Calculated properties

HfZrO4 [Pc], vacancy of O next to interstitial H, on the O site with 2 Hf + 1 Zr neighbours at a mean 2.11 Å, net spin 0 μB at charge +3 and 1 μB at charge +2; DD-r2SCAN (remark: one charge is never the lowest (negative U); the pair isn't bound at some charges); triple donor level (3+/2+) above Ev: 4.07 eV; triple donor level (3+/2+) below Ec: 2.26 eV